DFT results

When TaNb2S2Se4 (space group P3m1) (with the lattice vectors of TaPt2S2Se4) is calculated with rVV10 (remark: without LO-TO splitting), the highest Γ-point phonon frequency is 331 cm-1.
When BaAg2Sb4 (space group Fddd) is calculated with PBEsol, the DOS within ~0.4 eV of EF is 0.256 states/eV per atom.
We ran PBEsol+DMFT on Heusler MnCo2Si (+3% equibiaxial strain in (110)) and found that its largest paramagnetic-state d-shell local moment at long times is 3.364 μ_B and its maximum equal-time d-shell moment is 3.554 μ_B.
When TiZrSSe3 (space group P3m1) is calculated with rVV10, the DOS within ~0.2 eV of EF is 0.474 states/eV per atom, the VRH shear modulus G is 13.83 GPa, the Young's modulus (Voigt–Reuss–Hill average) is 37.18 GPa, the C11 is 113.0 GPa, the C12 is 43.55 GPa and the C13 is 15.25 GPa.
When BaCu4As2 (space group Cmmm) (at 15 GPa) is calculated with r²SCAN (remark: without LO-TO splitting), the highest Γ-point phonon frequency is 299 cm-1.
We ran HSE06 on Pb4S2SeTe (space group P4mm) (+4.5% uniaxial strain along [100]) and found that its lattice constant c is 12.47 Å, its mass per unit volume is 7.532 g/cm³, its mean NN distance is 2.903 Å, its shortest S nearest-neighbour distance is 2.791 Å, its first-shell S bond distance (max.) is 3.142 Å and its average lateral strain is -1.478 %.
When MgV4GaC2 (space group P-6m2) is calculated with PBEsol, the DOS within ~0.2 eV of EF is 0.538 states/eV per atom, the VRH shear modulus G is 109.0 GPa, the Young's modulus (Voigt–Reuss–Hill average) is 263.8 GPa, the C11 is 320.6 GPa, the C12 is 68.43 GPa and the C13 is 81.27 GPa.
We ran WC on Pb2Hg4Se3S3 (space group P1) (+3% equibiaxial strain in (001)) and found that its computed direct gap Eg,dir is 1.513 eV.